Calculated properties

[transition-state theory on r2SCAN+rVV10] Ge(110) surface with each topmost Ge atom bonded to one H atom, etch step (*Ge)(*GeH)2GeCl + HCl(g) → (*GeH)2GeCl2 + *GeH (HCl breaking the Ge-Ge back bond), supercell cross-section 1.36 nm² (remark: this method missed its lab check on barriers): log₁₀[r(1 Torr, 25 °C)/s⁻¹] for reaction from the gas phase (r per free site) = -25.4, log₁₀[r(1 Torr, 250 °C)/s⁻¹] for reaction from the gas phase (r per free site) = -12.9, log₁₀[r(1 Torr, 600 °C)/s⁻¹] for reaction from the gas phase (r per free site) = -6.2, log10 of the elementary-step rate constant in s⁻¹ from the adsorbed state at T = 25 °C = -19.9, log10 of the elementary-step rate constant in s⁻¹ from the adsorbed state at T = 250 °C = -6.1
[transition-state theory on ωB97M-V//r2SCAN+rVV10] low-cristobalite SiO2(101) with 4.9 single silanol groups per square nanometre, reaction O-WF5* + H2 → O-WHF4* + HF (co-reactant's ligand exchange; following O-H* + WF6 → O-WF5* + HF; the grafted W is bonded to one O of the surface), periodic surface cell, 1.63 nm² (remark: r2SCAN+rVV10 missed its lab check on barriers): log10 of the gas-surface reaction rate in s⁻¹ per free site at a reactant gas pressure of 1 Torr and 100 °C = -20.6, log10 of the gas-surface reaction rate in s⁻¹ per free site at a reactant gas pressure of 1 Torr and 200 °C = -15.5, log10 of the gas-surface reaction rate in s⁻¹ per free site at a reactant gas pressure of 1 Torr and 300 °C = -12.2, log10 of the gas-surface reaction rate in s⁻¹ per free site at a reactant gas pressure of 1 Torr and 400 °C = -9.9